Simulation summary

MgLiFrTe₂ (space group I4̄m2, #119) by r²SCAN shifted to the HSE06 gap + SOC => ordinary refractive index at 589 nm 2.37, c-axis refractive index at 589 nm 2.35
RuK₂Cl₂F₄ (space group C2/m, #12) by r²SCAN shifted to the HSE06 gap => refractive index n for 589 nm light polarised at 9° to the c axis 1.57, refractive index n for 589 nm light polarised nearly normal to the b–c plane 1.57, real part of the refractive index for E ∥ b at 589 nm 1.78
beta-K2SO4-type caesium selenate by r²SCAN shifted to the HSE06 gap => RI at 589 nm (along a) 1.66, real part of the refractive index for E ∥ b at 589 nm 1.65, c-axis refractive index at 589 nm 1.65; vs expt.: refractive index = 1.595
C18H26CuN4O4 (space group P-1) by r²SCAN+rVV10 shifted to the HSE06 gap => refractive index n for 589 nm light polarised at 30° to the c axis 1.57, refractive index at 589 nm for light polarized at 32° to b 1.74, principal refractive index at 589 nm (37° from a) 1.85
SnMnCa (space group P4/nmm, #129) by r²SCAN shifted to the HSE06 gap => ordinary refractive index at 589 nm 4.30, c-axis refractive index at 589 nm 4.20
C₆H₆CuN₅ (space group Pmmn, #59) by r²SCAN+rVV10 shifted to the HSE06 gap => RI at 589 nm (along a) 1.83, real part of the refractive index for E ∥ b at 589 nm 1.64, c-axis refractive index at 589 nm 1.78
OsRb₄N₃ (space group P1̄, #2) by r²SCAN+rVV10 shifted to the HSE06 gap => refractive index n for 589 nm light polarised at 47° to the c axis 1.64, refractive index at 589 nm for light polarized at 17° to b 2.04, refractive index n for 589 nm light polarised at 43° to the c axis 2.08
Cd₃K₂Br₈ (space group C2/m, #12) by r²SCAN+rVV10 shifted to the HSE06 gap => refractive index n for 589 nm light polarised nearly normal to the b–c plane 1.85, refractive index n for 589 nm light polarised at 3° to the c axis 1.86, real part of the refractive index for E ∥ b at 589 nm 1.86
SnAgLaTe₃ (space group P2₁/m, #11) by r²SCAN+rVV10 shifted to the HSE06 gap => principal refractive index at 589 nm (44° from a) 4.32, real part of the refractive index for E ∥ b at 589 nm 4.63, refractive index n for 589 nm light polarised at 32° to the c axis 5.01
Li2GeSiS4 (space group Pmn21) by r²SCAN shifted to the HSE06 gap => RI at 589 nm (along a) 3.13, real part of the refractive index for E ∥ b at 589 nm 2.37, c-axis refractive index at 589 nm 2.50
ordered Ba₀.₅Sr₀.₅AgSF (space group P4mm, #99) by r²SCAN shifted to the HSE06 gap => ordinary refractive index at 589 nm 2.35, c-axis refractive index at 589 nm 2.29
HgTi2I6 (space group C2/m) by r²SCAN+U+rVV10 shifted to the HSE06 gap => refractive index n for 589 nm light polarised at 24° to the c axis 2.54, real part of the refractive index for E ∥ b at 589 nm 2.65, principal refractive index at 589 nm (26° from a) 2.94
Y₃TmLi₄Se₈ (space group R3̄m, #166) by r²SCAN shifted to the HSE06 gap => ordinary refractive index at 589 nm 2.67, c-axis refractive index at 589 nm 2.53
ZnHoPO (space group R3̄m, #166) by r²SCAN shifted to the HSE06 gap => ordinary refractive index at 589 nm 2.98, c-axis refractive index at 589 nm 3.00
U₃NaRb₃Se₈ (space group C2/m, #12) by r²SCAN+rVV10 shifted to the HSE06 gap => refractive index along c* at a wavelength of 589 nm 2.08, RI at 589 nm (along a) 2.91, real part of the refractive index for E ∥ b at 589 nm 2.92
Mg₂Cs₂Po₃ (space group C2/m, #12) by r²SCAN shifted to the HSE06 gap + SOC => real part of the refractive index for E ∥ b at 589 nm 2.60, refractive index n for 589 nm light polarised at 22° to the c axis 2.62, principal refractive index at 589 nm (12° from a) 2.73